Within PBEsol ΔSCF on r2SCAN+rVV10 geometries, a surface Y atom (bonded to 5 O, and to Cl of the adsorbate; 1.1 Å below the adsorbate-free surface's top heavy atom; Y-O 2.17 to 2.55 Å, Y-adsorbate Cl 2.91 Å) beside reacted HfCl4 (split into Cl3Hf (on O and Y) and Cl (on Y)) on clean bixbyite Y$_2$O$_3$(111) surface (adsorbed at an areal density of 0.52/nm²) (remark: its lab check passed, but had no case like this; other products may be lower; less sure for a transition metal in a compound) is found to have a core-level Y 3d5/2 binding-energy shift (relative to the substrate's own line) of 0.67 eV.